Calculated properties

Crystal & Space group & System & Functional & Remark & Result \\
\hline
In7GaTe3Se5 & P3m1 & - & HISS & - & calculated largest energy gap near the Fermi level 0.917 eV; calculated energy gap between occupied and unoccupied states 0.917 eV \\
monoclinic In$_2$GaP$_2$As & Cm & (010) surface plane, thickness t = 10.2 Å & PBEsol+D3(BJ) & doubtful: it includes the strain energy of another functional's geometry & E$_{surf}$ 0.91 J m⁻² \\